First-principles data

With VASP (mBJ), we obtain for GaSb at −2% strain a radiative B coefficient of 1.94 10⁻¹⁰ cm³/s, a log10 of the direct Auger recombination coefficient for holes of -28.33 cm⁶/s and a lower of the Γ–X and Γ–L valley separations of 0.0231 eV. With golden rule on k·p from HSE with spin-orbit coupling, exact exchange interpolated by composition, we obtain for the Ga<sub>3</sub>InAs<sub>4</sub> system at a strain level of +1 percent a radiative B coefficient of 1.10 10⁻¹⁰ cm³/s. With VASP (HSE06, coarse mesh), we obtain for the GaIn<sub>3</sub>As<sub>4</sub> system at a strain level of −1.6 percent a radiative B coefficient of 0.778 10⁻¹⁰ cm³/s, a log10 of the direct Auger recombination coefficient for holes of -27.56 cm⁶/s and a lower of the Γ–X and Γ–L valley separations of 0.554 eV.